tetragonal Pd₄TaMg₃ in P4/mmm, (110) face, 6.2 Å film by DFT (PBEsol) → surface formation energy 1.6 J/m2
orthorhombic PdRhHf₄ in Cmmm, (010) face, 10.5 Å film by PET-MAD-S 1.6 (machine-learned potential) → surface formation energy 2.7 J/m2
rhombohedral InZnRhSr in R3m, (112̄0) face, 6.6 Å film by r2SCAN+D3(BJ) → surface formation energy 1.1 J/m2
tetragonal SnMgK₂Te₄ in I4̄2m, (100) face, 8.6 Å film by PET-OMat-S+D3(BJ) (machine-learned potential) → surface formation energy 0.3 J/m2